Calculations on In3Ga4BSb8 (P3m1) (+2.4% uniaxial strain along [11-20]) with PET-MAD-S 1.6 (machine-learned potential) yield a strain energy of 3.406 meV/atom and a σ_uniaxial (tensile > 0) of 1.552 GPa.

Calculations on In5C3N (P63mc) (+0.75% biaxial strain in the (10-10) plane) with vdW-DF2 yield a strain energy of 0.644 meV/atom and a direction-averaged in-plane stress σip (positive for tension) of 0.856 GPa.

Calculations on HgGeSe (Pmn21) (+1.2% biaxial strain in the (001) plane) with DFT-PBEsol (remark: doubtful) yield a strain energy of 1.648 meV/atom and a direction-averaged in-plane stress σip (positive for tension) of 1.011 GPa.

Calculations on Mn2Co21B6 (Fm-3m) (+0.75% biaxial strain in the (001) plane) with DFT-r2SCAN (remark: doubtful) yield a strain energy of 1.103 meV/atom and a direction-averaged in-plane stress σip (positive for tension) of 2.442 GPa.

Calculations on PF3 (Ama2) (+1.5% biaxial strain in the (100) plane) with r2SCAN+D3(BJ) yield a strain energy of -0.409 meV/atom and a direction-averaged in-plane stress σip (positive for tension) of 0.303 GPa.

With PET-OMat-S (machine-learned potential), we obtain for V3Cr3Ge2 (Pmm2) (+1.5% shear strain between [010] and [001]) a strain energy of 0.995 meV/atom and a stress in shear of 1.620 GPa.

Calculations on TiPt8 (I4/mmm) (-3% uniaxial strain along [110]) with GFN1-xTB (tight binding) yield a strain energy of 3.071 meV/atom and a σ_uniaxial (tensile > 0) of -1.948 GPa.

Calculations on Hf3GeO (Cmcm) (-2.4% uniaxial strain along [100]) with DFT-PBEsol yield a strain energy of 4.463 meV/atom and a σ_uniaxial (tensile > 0) of -3.384 GPa.

Calculations on TaAgCu (P4/nmm) (-1% uniaxial strain along [100]) with PET-OMat-S (machine-learned potential) yield a strain energy of 0.673 meV/atom and a σ_uniaxial (tensile > 0) of -1.349 GPa.

With DFT-r2SCAN, we obtain for Pb3SnSeTe2S (Pmm2) (-1.6% biaxial strain in the (001) plane) (remark: doubtful: the cell may not be fully relaxed) a strain energy of 5.132 meV/atom.

Calculations on Fe4Pd3Ni (I4/mmm) (-0.8% biaxial strain in the (001) plane) with EAM (force field) yield a strain energy of 0.553 meV/atom and a direction-averaged in-plane stress σip (positive for tension) of -0.893 GPa.

With rVV10, we obtain for La2SnBr2 (R-3m) (+2% biaxial strain in the (0001) plane) a strain energy of 5.231 meV/atom and a direction-averaged in-plane stress σip (positive for tension) of 1.153 GPa.

Calculations on Ag2GeS3 (Cmc21) (+2.4% biaxial strain in the (100) plane, other dimensions held) with SevenNet-l3i5 (machine-learned potential) yield a strain energy of 8.967 meV/atom and a direction-averaged in-plane stress σip (positive for tension) of 2.456 GPa.

With DFT-r2SCAN, we obtain for Zn2SiO4-V (+3% biaxial strain in the (001) plane, other dimensions held) a strain energy of 22.78 meV/atom and a direction-averaged in-plane stress σip (positive for tension) of 11.40 GPa.

With SevenNet-0 (machine-learned potential), we obtain for CaAg2Si2 (I4/mmm) (-2.4% biaxial strain in the (100) plane) a strain energy of 8.450 meV/atom and a direction-averaged in-plane stress σip (positive for tension) of -2.984 GPa.

Calculations on MoN (P63/mmc) (+0.8% uniaxial strain along [1-100]) with PET-OMat-S (machine-learned potential) yield a strain energy of 0.928 meV/atom and a σ_uniaxial (tensile > 0) of 3.667 GPa.